DFT results

dried amorphous SiO2, with strained, exposed Si and 1.4 free OH per nm², surface Si atom (bonded to 3 O, and to F of the adsorbate; 1.3 Å below the adsorbate-free surface's top heavy atom; one of 2 alike) beside reacted ClF3 (split into ClFO (with O from the slab, with no bond to the surface) and 2 × F (on Si)), coverage 0.69 per nm² by PBEsol ΔSCF on r²SCAN+rVV10 geometries (remark: its lab check passed, but had no case like this; one small patch, and a learned potential made the glass; the surface is metastable, as it has a lower form; other products may be lower) → BE(Si 2p3/2) relative to E_vac of the surface prior to adsorption (single-line experimental calibration) 109.18 eV, ΔEB(Si 2p3/2) relative to the substrate line 0.61 eV
H-terminated Si0.5Ge0.5(100)-(2×1) (one H per dimer atom), surface Si atom (bonded to H and Ge, and to 2 O of the adsorbate; 0.9 Å above the adsorbate-free surface's top heavy atom) beside reacted RuO4 (split into O3Ru (on Ge and Si) and O (on Si)), areal coverage of 0.82 per square nanometer by PBEsol ΔSCF on r²SCAN+rVV10 geometries (remark: its lab check passed, but had no case like this; one random arrangement of the alloy; other products may be lower) → BE(Si 2p3/2) relative to E_vac of the surface prior to adsorption (single-line experimental calibration) 105.48 eV, ΔEB(Si 2p3/2) relative to the substrate line 1.39 eV
bare Si(100) slab with p(2×2) dimer buckling, surface Si atom (bonded to 3 Si, and to C of the adsorbate; 0.2 Å below the adsorbate-free surface's top heavy atom) beside reacted GaEt3 (split into C4H10Ga (on Si) and C2H5 (on Si)), areal coverage of 0.85 per square nanometer by r²SCAN ΔSCF on r²SCAN+rVV10 geometries (remark: its lab check passed, but had no case like this; other products may be lower) → BE(Si 2p3/2) relative to E_vac of the surface prior to adsorption (single-line experimental calibration) 104.60 eV, ΔEB(Si 2p3/2) relative to the substrate line 0.36 eV, Si 2p3/2 XPS shift due to initial-state effects, measured from the substrate's own peak 0.18 eV, final-state term of ΔEB(Si 2p3/2) relative to the substrate peak 0.18 eV
bare NiAl(110), Si atom (bonded to H and 3 N) of intact adsorbed SiH(NMe2)3, coverage 1.08 per nm² by r²SCAN ΔSCF on r²SCAN+rVV10 geometries (remark: its lab check passed, but had no case like this; at best metastable, as a reacted form is lower; the hole is probably overscreened in this small cell) → Si 2p3/2 core-level binding energy (CLBE, Fermi-level reference, aligned to one measured peak) 102.22 eV
bare Cu(111), Si atom (bonded to N and 3 C) of intact adsorbed SiMe3(NMe2), coverage 1.14 per nm² by r²SCAN ΔSCF on r²SCAN+rVV10 geometries (remark: its lab check passed, but had no case like this; the hole is probably overscreened in this small cell) → Si 2p3/2 core-level binding energy (CLBE, Fermi-level reference, aligned to one measured peak) 101.06 eV
adsorbate-free Ru(0001), Si atom (bonded to 2 N and 2 C) of intact adsorbed SiMe2(NMe2)2, areal coverage of 0.99 per square nanometer by PBEsol ΔSCF on r²SCAN+rVV10 geometries (remark: its lab check passed, but had no case like this; the hole is probably overscreened in this small cell) → Si 2p3/2 core-level binding energy (CLBE, Fermi-level reference, aligned to one measured peak) 101.78 eV
bare NiSi(010), in the setting Pnma, whose b is the shortest axis, surface Si atom (bonded to 4 Ni and Si, and to C of the adsorbate; 0.2 Å above the adsorbate-free surface's top heavy atom) beside reacted ZnMe2 (split into CH3Zn (on Ni and Si) and CH3 (on Si)), coverage 0.89 per nm² by r²SCAN ΔSCF on r²SCAN+rVV10 geometries (remark: its lab check passed, but had no case like this; the thin slab distorts; the surface is metastable, as it has a lower form; other products may be lower) → Si 2p3/2 core-level binding energy (CLBE, Fermi-level reference, aligned to one measured peak) 99.35 eV, ΔEB(Si 2p3/2) relative to the substrate line -0.21 eV, Si 2p3/2 XPS shift due to initial-state effects, measured from the substrate's own peak -0.33 eV, final-state term of ΔEB(Si 2p3/2) relative to the substrate peak 0.12 eV
amorphous Si2N2O with 1.7 NH2, 3.4 OH and 3.4 NH per nm², surface Si atom (bonded to 4 N; 2.6 Å below the surface's top heavy atom) by PBEsol ΔSCF on r²SCAN+rVV10 geometries (remark: its lab check passed, but had no case like this; one small patch, and a learned potential made the glass; the surface is metastable, as it has a lower form) → Si 2p3/2 binding energy (referenced to the vacuum level, calibrated to one measured line) 106.44 eV, ΔEB(Si 2p3/2) relative to the substrate line -0.02 eV
TiSi2(001) (Strukturbericht C54, clean surface), surface Si atom (bonded to 3 Si and 4 Ti, and to O of the adsorbate; level with the adsorbate-free surface's top heavy atom) beside intact adsorbed acetic acid, areal coverage of 0.64 per square nanometer by r²SCAN ΔSCF on r²SCAN+rVV10 geometries (remark: its lab check passed, but had no case like this; the thin slab distorts; the surface is metastable, as it has a lower form) → Si 2p3/2 core-level binding energy (CLBE, Fermi-level reference, aligned to one measured peak) 99.80 eV, ΔEB(Si 2p3/2) relative to the substrate line 0.83 eV, Si 2p3/2 XPS shift due to initial-state effects, measured from the substrate's own peak 0.81 eV, final-state term of ΔEB(Si 2p3/2) relative to the substrate peak 0.02 eV
a-Si3N4 with 4.3 NH2 sites and 4.3 NH sites per nm² of surface, Si atom (bonded to 4 F, and to N of the surface) of intact adsorbed SiF4, areal coverage of 0.86 per square nanometer by PBEsol ΔSCF on r²SCAN+rVV10 geometries (remark: its lab check passed, but had no case like this; one small patch, and a learned potential made the glass; the surface is metastable, as it has a lower form; at best metastable, as a reacted form is lower) → BE(Si 2p3/2) relative to E_vac of the surface prior to adsorption (single-line experimental calibration) 107.87 eV, ΔEB(Si 2p3/2) relative to the substrate line 2.76 eV
gaseous bis(dimethylamino)silane (SiH2(NMe2)2), Si atom (bonded to 2 H and 2 N), in the isolated-molecule limit by PBEsol ΔSCF on r²SCAN+rVV10 geometries → Si 2p3/2 binding energy (referenced to the vacuum level, calibrated to one measured line) 106.28 eV, Si 2p3/2 XPS peak shift in binding energy, referenced to Si with 4 bonded H neighbours in SiH4 vapour -0.82 eV
adsorbate-free CoSi2(111) cut to expose an intact Si-Co-Si sandwich layer, surface Si atom (bonded to 3 Co, and to N of the adsorbate; 0.2 Å above the adsorbate-free surface's top heavy atom) beside intact adsorbed Ta(NMe2)5, areal coverage of 0.91 per square nanometer by RPBE ΔSCF on r²SCAN+rVV10 geometries (remark: its lab check passed, but had no case like this; at best metastable, as a reacted form is lower) → Si 2p3/2 core-level binding energy (CLBE, Fermi-level reference, aligned to one measured peak) 99.41 eV, ΔEB(Si 2p3/2) relative to the substrate line -0.08 eV
bare, unpassivated (0001) surface of the α polymorph of Al2O3, Si atom (in Cl2HSi; bonded to H and 2 Cl, and to O of the surface) of reacted SiHCl3 (split into Cl2HSi (on Al and O) and Cl (on Al)), areal coverage of 0.73 per square nanometer by HSE06 ΔSCF on r²SCAN+rVV10 geometries (remark: its lab check passed, but had no case like this; other products may be lower) → BE(Si 2p3/2) relative to E_vac of the surface prior to adsorption (single-line experimental calibration) 108.56 eV
bare a-InGaZnO4, Si atom (bonded to 3 Cl, and to O of the surface) of intact adsorbed SiHCl3, areal coverage of 0.86 per square nanometer by PBEsol ΔSCF on r²SCAN+rVV10 geometries (remark: its lab check passed, but had no case like this; one small patch, and a learned potential made the glass; partly dissociated, with a bond stretched by over 18%; at best metastable, as a reacted form is lower) → BE(Si 2p3/2) relative to E_vac of the surface prior to adsorption (single-line experimental calibration) 108.96 eV